Calculated properties

* inward diffusion of N at the Si-terminated C49-TiSi2(021) surface, axes a < c < b, the most weakly bound atom of an adsorbed layer of 4.9 N atoms/nm² (4 per cell), with the others left on the surface, from its most stable site on the surface to that up to 2.37 Å deep: BEEF-vdW + harmonic transition-state theory on rescaled rev-vdW-DF2 geometries and vibrations (remark: not checked against measurements; the real surface would probably be partly covered by its own adatoms) log10 of the rate constant in s⁻¹ (200 °C) -2.6, log10 of the rate constant in s⁻¹ (300 °C) 0.1, log10 of the rate constant in s⁻¹ (400 °C) 2.0
* O migration toward the Al/Ru-terminated (110) face of RuAl from just beneath it, weakest-bound O_ads of 4 per cell (5.3 atoms nm⁻²), starting 2.15–4.3 Å below the surface and ending in the first 2.15 Å below it, both at minimum-energy sites, coadsorbates staying on the surface: BEEF-vdW + harmonic transition-state theory on rescaled rev-vdW-DF2 geometries and vibrations (remark: not checked against measurements) log10 of the rate constant in s⁻¹ (200 °C) 1.5, log10 of the rate constant in s⁻¹ (300 °C) 3.5, log10 of the rate constant in s⁻¹ (400 °C) 5.0
* outward diffusion of Cl at the Cu(100) surface, 1.7 Cl atoms/nm², from its most stable site 2.15 to 4.3 Å deep to that on the surface: BEEF-vdW + harmonic transition-state theory on rescaled rev-vdW-DF2 geometries and vibrations (remark: not checked against measurements; metastable, as a structure with a displaced host atom lies over 1 eV lower; a lower route may have been missed; the saddle leads to a state with a displaced host atom) log10 of the rate constant in s⁻¹ (200 °C) 11.9, log10 of the rate constant in s⁻¹ (300 °C) 12.1, log10 of the rate constant in s⁻¹ (400 °C) 12.2
* MgSiO3 in the amorphous state, reaction Mg-O + NH3 → Mg-NH2 + H-O of one molecule with one Mg-O bond, at one 1.97 Å bond chosen for a low-lying TS, where the attacked Mg has 4 O neighbors and the leaving O has 1 Si and 2 Mg, at 91° and 141° to the bond: transition-state theory on r²SCAN+rVV10 (remark: not checked against measurements; a learned potential made the glass; other bonds change too; the search is unsure in glasses with a metal; the attacked bond doesn't fully break; no tunnelling or back reaction) log10 of the rate constant in s⁻¹ (once the molecule is beside the bond, 400 °C) 2.0, log10 of the rate per bond in s⁻¹ (in equilibrium with the gas at 1 bar, 400 °C) 0.2, log10 of the rate constant in s⁻¹ (once the molecule is beside the bond, 900 °C) 6.7, log10 of the rate per bond in s⁻¹ (in equilibrium with the gas at 1 bar, 900 °C) 2.3
* inward diffusion of H at the Si-terminated PtSi(011) surface, axes b < a < c, the most weakly bound atom of an adsorbed layer of 10.1 H atoms/nm² (8 per cell), with the others left on the surface, from its most stable site up to 2.37 Å deep to that 2.37 to 4.73 Å deep, no tunneling: rev-vdW-DF2 + harmonic transition-state theory (remark: not checked against measurements) log10 of the rate constant in s⁻¹ (200 °C) 8.5, log10 of the rate constant in s⁻¹ (300 °C) 9.3, log10 of the rate constant in s⁻¹ (400 °C) 9.8
* fluorine in-diffusion at the Ru/Si-terminated CsCl-type RuSi(110) surface, initial state: most stable surface site, final state: most stable subsurface site down to 2.15 Å, moving atom: the most weakly adsorbed of 7 F per cell (9.6 nm⁻²), others remain adsorbed: RPBE + harmonic transition-state theory on rescaled rev-vdW-DF2 geometries and vibrations (remark: not checked against measurements; metastable, as a structure with another adatom moved lies lower; the saddle leads to a state with a displaced host atom) log10 of the rate constant in s⁻¹ (200 °C) -28.3, log10 of the rate constant in s⁻¹ (300 °C) -21.1, log10 of the rate constant in s⁻¹ (400 °C) -16.1
* N migration toward the Si/Ti-terminated (210) face of TiSi from just beneath it, axes b < c < a, the most weakly bound atom of an adsorbed layer of 10.3 N atoms/nm² (10 per cell), with the others left on the surface, from its most stable site up to 2.15 Å deep to that on the surface: r²SCAN+rVV10 + harmonic transition-state theory on rescaled rev-vdW-DF2 geometries and vibrations (remark: not checked against measurements; the layer reconstructs the surface, and other reconstructions may be lower) log10 of the rate constant in s⁻¹ (200 °C) -8.4, log10 of the rate constant in s⁻¹ (300 °C) -4.6, log10 of the rate constant in s⁻¹ (400 °C) -2.0
* fluorosilicate glass (SiOF) with 7 atomic percent fluorine (model composition Si36F8O68), reaction Si-O + H2S → Si-SH + H-O of one molecule with one Si-O bond, one site chosen for a low-lying TS, d(Si–O) = 1.63 Å, ∠Si–O–Si = 132°, 4 O on the attacked Si, 2 Si on the leaving O: transition-state theory on r²SCAN+rVV10 (remark: not checked against measurements; the glass is a bond-switching model; may be several orders of magnitude too high; the highest of 2 saddles; rough, as the saddle's unstable mode wasn't resolved; no tunnelling or back reaction) log10 of the rate constant in s⁻¹ (once the molecule is beside the bond, 25 °C) -19.4, log10 of the rate per bond in s⁻¹ (in equilibrium with the gas at 1 bar, 25 °C) -19.4
* outward O diffusion at the Mo/Si-terminated (110) facet of tetragonal MoSi2, 1.9 O nm⁻², initial state: lowest-energy site 2.15–4.3 Å deep, final state: lowest-energy site ≤ 2.15 Å deep: r²SCAN+rVV10 + harmonic transition-state theory on rescaled rev-vdW-DF2 geometries and vibrations (remark: not checked against measurements) log10 of the rate constant in s⁻¹ (200 °C) 4.3, log10 of the rate constant in s⁻¹ (300 °C) 5.8, log10 of the rate constant in s⁻¹ (400 °C) 6.9
* the gas-phase reaction Al(CH3)Cl2 → AlCl + CH3Cl: transition-state theory on ωB97M(2)//PBE0-D3(BJ) with Lindemann falloff (remark: the same calculation in ωB97M-V missed its lab check on main-group rates; the program warned about an electronic state) log10 of the rate constant in s⁻¹ (300 °C, in 100 Pa of N2) -26.6
* N diffusion toward the bulk at the Rh(100) surface, initial state: most stable surface site, final state: most stable subsurface site down to 2.15 Å, moving atom: the most weakly adsorbed of 6 N per cell (10.4 nm⁻²), others remain adsorbed: rev-vdW-DF2 + harmonic transition-state theory (remark: not checked against measurements; metastable, as a structure with two adatoms bonded lies lower; a lower route may have been missed) log10 of the rate constant in s⁻¹ (200 °C) 5.9, log10 of the rate constant in s⁻¹ (300 °C) 7.2, log10 of the rate constant in s⁻¹ (400 °C) 8.0
* amorphous Hf2Si2O5N2, reaction Si-O + NH3 → Si-NH2 + H-O of one molecule with one Si-O bond, at one 1.59 Å bond picked for a low transition state, with the attacked Si bonded to 3 O and 1 N, and the leaving O to 1 Si and 1 Hf at an angle of 132° to the bond: transition-state theory on r²SCAN+rVV10 (remark: not checked against measurements; a learned potential made the glass; other bonds change too; the search is unsure in glasses with a metal; the highest of 3 saddles; includes the molecule's move from another atom, where it may react more easily; rough, as the saddle's unstable mode wasn't resolved; no tunnelling or back reaction) log10 of the rate constant in s⁻¹ (once the molecule is beside the bond, 400 °C) -1.7, log10 of the rate constant in s⁻¹ (once the molecule is beside the bond, 900 °C) 4.3
* B migration toward the surface in a ferromagnetic Ni(111) slab, 2.1 at./nm² of B, subsurface-to-surface migration between the most stable sites, starting depth up to 2.15 Å: RPBE + harmonic transition-state theory on rescaled rev-vdW-DF2 geometries and vibrations (remark: not checked against measurements) log10 of the rate constant in s⁻¹ (200 °C) -1.9, log10 of the rate constant in s⁻¹ (300 °C) 0.8, log10 of the rate constant in s⁻¹ (400 °C) 2.6
* InGaZnO4 in the amorphous state, reaction Zn-O + NH3 → Zn-NH2 + H-O of one molecule with one Zn-O bond, one representative 1.97 Å bond forming angles of 92°, 115° and 139° at O, with 5 O ligands on the attacked Zn and 1 Zn and 3 In on the leaving O: transition-state theory on r²SCAN+rVV10 (remark: not checked against measurements; a learned potential made the glass; other bonds change too; may be several orders of magnitude too high; the search is unsure in glasses with a metal; includes the molecule's move from another atom, where it may react more easily; the attacked bond doesn't fully break; no tunnelling or back reaction) log10 of the rate constant in s⁻¹ (once the molecule is beside the bond, 25 °C) -18.0
* CaMgSi2O6 in the amorphous state, reaction Mg-O + NH3 → Mg-NH2 + H-O of one molecule with one Mg-O bond, at one 1.97 Å Mg–O bond chosen for a low-energy product, with the attacked Mg bonded to 4 O and the leaving O bonded to 1 Si and 2 Mg at 112° and 125° to the bond: transition-state theory on r²SCAN+rVV10 (remark: not checked against measurements; a learned potential made the glass; other bonds change too; the search is unsure in glasses with a metal; includes the molecule's move from another atom, where it may react more easily; the attacked bond doesn't fully break; no tunnelling or back reaction) log10 of the rate constant in s⁻¹ (once the molecule is beside the bond, 400 °C) 2.6, log10 of the rate constant in s⁻¹ (once the molecule is beside the bond, 900 °C) 7.2